Computed values

1. TiWSiGe<sub>3</sub> in C2, #5: r2SCAN formation energy per atom -0.15 eV per atom
2. Al<sub>7</sub>Ni<sub>4</sub>Pt<sub>3</sub> in P4/mmm, #123: PBEsol formation energy per atom -0.78 eV per atom
3. SbAs<sub>3</sub>Se<sub>8</sub> in Cm, #8: r2SCAN+D3(BJ) formation energy per atom -0.11 eV per atom
4. MnFeCo4Ni4 in Pmm2: HSE06 (remark: doubtful: it relaxed to a cell whose proportions differ from the given one's by over 8%) formation energy per atom -0.08 eV per atom
5. CdCuCsSeS in C2/m, #12: LDA formation energy per atom -0.71 eV per atom
6. W<sub>2</sub>NbSi<sub>6</sub> in I4/mmm, #139: PBEsol formation energy per atom -0.49 eV per atom
7. Rh<sub>3</sub>Ir in Pm-3m, #221: PBEsol formation energy per atom -0.01 eV per atom
8. Sn<sub>4</sub>AuPd<sub>2</sub> in R-3m, #166: r2SCAN formation energy per atom -0.34 eV per atom
9. AgAu3Sb in C2/c: PET-OMat-S (machine-learned potential) formation energy per atom 0.00 eV per atom
10. Fe<sub>2</sub>Zr<sub>2</sub>Sc<sub>2</sub>Si<sub>3</sub>Ge in Cm, #8: MACE-MPA-0 (machine-learned potential) formation energy per atom -0.77 eV per atom
11. WZrPdSe<sub>6</sub> in Cm, #8: PET-OMat-S (machine-learned potential) (remark: doubtful: it includes the strain energy of another functional's geometry) formation energy per atom -0.62 eV per atom
12. aluminum antimonate (AlSbO<sub>4</sub>) in C2/m, #12: PBEsol formation energy per atom -2.10 eV per atom